DFT results

Within MACE-MPA-0 (machine-learned potential), tetragonal Ru6CoSi7 (P4/mmm) (remark: without LO-TO splitting) is found to have a highest optical phonon frequency at Γ of 413 cm^-1.

Sr2In6Ga (P-3m1) was studied in MACE-MPA-0 (machine-learned potential) (remark: without LO-TO splitting), where its highest optical phonon frequency at Γ equals 132 cm^-1.

orthorhombic C2N2Se (Cmce) (at 4 GPa) was studied in r²SCAN+D3(BJ) (remark: without LO-TO splitting), where its highest optical phonon frequency at Γ equals 2284 cm^-1.

monoclinic Mg2SnZnO4 (P2/m) was studied in MACE-MPA-0 (machine-learned potential) (remark: without LO-TO splitting), where its highest optical phonon frequency at Γ equals 498 cm^-1.

tetragonal La2Li3AlGe4 (P-4m2) was studied in PET-OMat-S (machine-learned potential) (remark: without LO-TO splitting), where its highest optical phonon frequency at Γ equals 453 cm^-1.

Rb3AgH4 (Imm2) was studied in PBEsol (remark: without LO-TO splitting), where its highest optical phonon frequency at Γ equals 1376 cm^-1.

Within MACE-MPA-0 (machine-learned potential), MnCoZn6 (Fm-3m) (remark: without LO-TO splitting) is found to have a highest optical phonon frequency at Γ of 238 cm^-1.

Within PET-MAD-S 1.6 (machine-learned potential), TaW4MoC6 (P3m1) (remark: without LO-TO splitting) is found to have a highest optical phonon frequency at Γ of 674 cm^-1.

Within MACE-MPA-0 (machine-learned potential), tetragonal La2RhIn4Ge2 (I4/mmm) (remark: without LO-TO splitting) is found to have a highest optical phonon frequency at Γ of 183 cm^-1.

Within MACE-MPA-0 (machine-learned potential), orthorhombic TiNiSi4 (F222) (remark: without LO-TO splitting) is found to have a highest optical phonon frequency at Γ of 344 cm^-1.

HfIr6Ge6 (P6/mmm) was studied in PET-OMat-S (machine-learned potential) (remark: without LO-TO splitting), where its highest optical phonon frequency at Γ equals 285 cm^-1.

triclinic C22H12N2O2S (P-1) (at 1 GPa) was studied in r²SCAN+D3(BJ) (remark: without LO-TO splitting), where its highest optical phonon frequency at Γ equals 3272 cm^-1.

Y2Sb (P4/nmm) was studied in PBEsol (remark: without LO-TO splitting), where its highest optical phonon frequency at Γ equals 184 cm^-1.

Within SevenNet-l3i5 (machine-learned potential), monoclinic Au2GeO3 (Cc) (remark: without LO-TO splitting) is found to have a highest optical phonon frequency at Γ of 765 cm^-1.

monoclinic UCd2O5 (C2/c) (biaxially strained by +1% in the (001) plane) was studied in r2SCAN (remark: without LO-TO splitting), where its highest optical phonon frequency at Γ equals 714 cm^-1.

Within MACE-MPA-0 (machine-learned potential), tetragonal ordered SnS0.2Se0.6Te0.2 (I4mm) (remark: without LO-TO splitting) is found to have a highest optical phonon frequency at Γ of 200 cm^-1.

Within CHGNet 0.3.0 (machine-learned potential), a 2D slab of ZrS2 (using the SnS2 cell parameters) (remark: without LO-TO splitting) is found to have a highest optical phonon frequency at Γ of 301 cm^-1.

Within GFN1-xTB (tight binding), trigonal ordered NbWS3.5Te0.5 (P3m1) (remark: without LO-TO splitting) is found to have a highest optical phonon frequency at Γ of 453 cm^-1.

Within MACE-MPA-0+D3(BJ) (machine-learned potential), C3H5N3O8 (Cmc21) (at 2 GPa) (remark: doubtful: it relaxed to a cell whose proportions differ from the given one's by over 8%; without LO-TO splitting) is found to have a highest optical phonon frequency at Γ of 3165 cm^-1.

Within MACE-MPA-0 (machine-learned potential), rhombohedral RuPt2AgRh4 (R-3m) (remark: without LO-TO splitting) is found to have a highest optical phonon frequency at Γ of 168 cm^-1.

Within PET-MAD-S 1.6+D3(BJ) (machine-learned potential), monoclinic Ag2ZnSiSeTe3 (Cm) (remark: without LO-TO splitting) is found to have a highest optical phonon frequency at Γ of 367 cm^-1.

AuRuNiSi3 (Pm) was studied in MACE-MPA-0 (machine-learned potential) (remark: without LO-TO splitting), where its highest optical phonon frequency at Γ equals 349 cm^-1.

Within EAM (force field), cubic TaW2Cu (Fm-3m) (remark: without LO-TO splitting) is found to have a highest optical phonon frequency at Γ of 193 cm^-1.

orthorhombic La3Cu (Pnma) was studied in PET-OMat-S (machine-learned potential) (remark: without LO-TO splitting), where its highest optical phonon frequency at Γ equals 132 cm^-1.